HSE06//r2SCAN+rVV10 predicts that the removal of one surface atom as GeCl4(g) on initially clean Ge(100)-p(2×2) with buckled dimers after adsorption of 6.3 HCl molecules per nm² (1.28 nm² surface cell) (remark: not checked against measurements; a rebuilt layer, which a real surface needn't reach; an upper bound) has a minimum removal energy over the sites sampled, any ligands coming from the surface of 3.06 eV. rev-vdW-DF2//r2SCAN+rVV10 gives the removal of one surface atom as RhBr3(g) on initially unpassivated rhodium (111) surface with bromine adsorbed to an areal density of 8.0 atoms/nm² (0.75 nm² surface cell) (remark: not checked against measurements; an upper bound; r2SCAN+rVV10's magnetism here may be an artefact) a minimum removal energy over the sites sampled, any ligands coming from the surface of 5.04 eV.